Computed values

We ran r2SCAN on Rh15Ir2Pt19 (space group P-1) (far pair) and found that its closest separation of the Ir atom pair is 4.707 Å.
When Zr$_4$IrPt$_7$Ag$_4$ (space group C2/m) (close dopant pair) is calculated with r2SCAN, the closest separation of the Ir atom pair is 2.936 Å.
When Y$_4$IrSi$_7$ (space group Cmcm) (dopants on mutually distant sites) is calculated with r2SCAN, the closest separation of the Ir atom pair is 4.669 Å.
When Pd$_8$Al$_7$Ir (space group P1) (close dopant pair) is calculated with r2SCAN, the closest separation of the Ir atom pair is 2.748 Å.